Compound & Symmetry & System & Functional & Remark & Substitution energy [eV] \\
\hline
In$_{2}$GaP$_{3}$ & P3m1 & Cd at the In position (site 2 of 2), 1 in every 8 substituted & WC & doubtful: it includes the strain energy of another functional's geometry & 0.9 \\